zincblende InP (space group F-43m) | GW (G0W0 from LDA) | calculated bandgap: 1.00 eV [experiment: band gap 1.41 eV (direct)]
AlBN2 (space group R3m), -1% (0001) biaxial strain | GW (G0W0 from PBE) | calculated Eg (direct): 5.495 eV
LuScSi2O7 (space group C2/m), ordered C2 structure with 67% unlike-atom pairs | WC (remark: doubtful: it includes the strain energy of another functional's geometry) | ΔEf: -3.21 eV/atom
HfZr2TiO8 (space group C222), -1% axial strain in the [100] direction | DFT-PBEsol | strain energy: 0.543 meV/atom | stress along the uniaxial loading direction (positive for tension): -1.243 GPa